First-principles data

- orthorhombic CaMgO2 (calcium magnesium oxide) (space group Pmmn): DFT-r2SCAN static dielectric constant 27.0
- SmZrF7 (space group P21/c), at 300 K: DFT-r2SCAN 3rd-order/2nd-order force ratio in percent for thermal displacements with classical statistics 19, percent 4-phonon contribution to τ⁻¹ of heat-carrying phonons 15, off-diagonal contribution to lattice thermal conductivity in percent 32